α-cristobalite SiO2(101) with 4.9 single silanols per nm², reaction O-SiH(NMe2)2* + NH2 → O-SiH(NMe2)(NMeCH2)* + NH3 (hydrogen abstraction by a radical; following O-H* + SiH(NMe2)3 → O-SiH(NMe2)2* + HNMe2; the grafted Si is bonded to one O of the surface), 1.63 nm² cell by transition-state theory on RPBE//r2SCAN+rVV10 (remark: not checked against measurements; depends by tenths of an eV on whether the radical is hydrogen-bonded; depends on whether the radical takes a hydrogen bond) -> log10 of the barrier-crossing rate in s⁻¹ per vacant site from the gas phase at 100 °C and 1 Torr 3.5, log10 of the barrier-crossing rate in s⁻¹ per vacant site from the gas phase at 200 °C and 1 Torr 3.4, log10 of the barrier-crossing rate in s⁻¹ per vacant site from the gas phase at 300 °C and 1 Torr 3.4, log10 of the barrier-crossing rate in s⁻¹ per vacant site from the gas phase at 400 °C and 1 Torr 3.4
Cl-covered Si(110), reaction SiCl2(g) + Cl* → SiCl3* (insertion in a surface bond) at a surface Si atom, 1.25 nm² cell by transition-state theory on r2SCAN+rVV10 (remark: not checked against measurements; includes the strain of a crowded layer) -> log10 r (r in s⁻¹ per free site), from the gas phase at 1 Torr and 400 °C -6.0, log10 r (r in s⁻¹ per free site), from the gas phase at 1 Torr and 600 °C -4.4, log10 r (r in s⁻¹ per free site), from the gas phase at 1 Torr and 800 °C -3.3, log10 r (r in s⁻¹ per free site), from the gas phase at 1 Torr and 1000 °C -2.5, lg(k/s⁻¹), adsorbed state → TS, at 400 °C 2.4, lg(k/s⁻¹), adsorbed state → TS, at 600 °C 4.4
Si0.5Ge0.5(100), with OH on each dimer's Si and H on its Ge, on alternate sides of the row, etch step (*Ge)(*GeH)(*Si)Si(OH) + HF(g) → (*Ge)(*Si)SiF(OH) + *GeH2 (HF breaking the Si-Ge dimer bond), at the Si that starts bonded to O at 1.66, Si at 2.36, Ge at 2.40 and Ge at 2.46 Å, whose 2.46 Å bond breaks, 1.22 nm² cell by transition-state theory on RPBE//r2SCAN+rVV10 (remark: r2SCAN+rVV10 missed its lab check on barriers; one random arrangement of the alloy) -> log₁₀ of the barrier-crossing rate (s⁻¹ per free site) from the gas phase at 25 °C and 1 Torr -18.4, log₁₀ of the barrier-crossing rate (s⁻¹ per free site) from the gas phase at 250 °C and 1 Torr -9.3, log₁₀ of the barrier-crossing rate (s⁻¹ per free site) from the gas phase at 600 °C and 1 Torr -4.4, log₁₀[k(25 °C)/s⁻¹] for reaction from the adsorbed complex -13.2, log₁₀[k(250 °C)/s⁻¹] for reaction from the adsorbed complex -2.0, log₁₀[k(600 °C)/s⁻¹] for reaction from the adsorbed complex 4.0